Calculated properties

Compound & Symmetry & Functional & Remark & Result \\
\hline
BiSc2Se5 & C2/c & r2SCAN+rVV10 & - & calculated minimum direct band gap 1.39 eV \\
orthorhombic GeSi2N4 & Pnma, no. 62 & DFT (r2SCAN) & - & calculated minimum direct band gap 3.66 eV \\
hexagonal perovskite Ba5Ta4O15 & - & hybrid DFT (HSE06) & - & calculated minimum direct band gap 4.67 eV; calculated density 7.96 g/cm3; formation energy with respect to competing phases -22 meV atom⁻¹ \\
orthorhombic ScTiSbO6 & Pna21, no. 33 & r2SCAN+rVV10 & - & calculated minimum direct band gap 3.05 eV \\
LiBiSe2 & R-3m & hybrid DFT (HSE06) & - & calculated minimum direct band gap 1.54 eV \\
monoclinic K5Ag6TbCu2F32 & P2, no. 3 & hybrid DFT (HSE06) & 4f levels left out & calculated minimum direct band gap 3.74 eV \\
orthorhombic ZnIn2SnO6 & Ibca, no. 73 & r2SCAN+rVV10 & - & calculated minimum direct band gap 1.51 eV \\
rhombohedral LiAl(CO3)2 & R-3, no. 148 & hybrid DFT (HSE06) & - & calculated minimum direct band gap 7.37 eV \\